Computed values

We ran DD-PBE0 on HSE06 geometries on the Hf_{Y} defect in cubic yttrium(III) oxide (charge 0, spin 1/2, on the Y site with 6 O at a mean 2.28 Å, about C1 symmetry, nucleus: Y with 6 O at 2.23 to 2.43 Å, with the most spin) (remark: hardly checked against measurements for such a metal; the orbital term is left out, and may be large; the isotropic part lacks core polarization) and found that its A_iso(⁸⁹Y) is -36.5 MHz and its anisotropic ⁸⁹Y hyperfine parameter b (A∥ = a + 2b) is -3.58 MHz.